DFT results

Calculations on CrTiO2 [P-3m1] with PBE (remark: doubtful) yield a net magnetic moment μ of 1.02 μ_B/atom.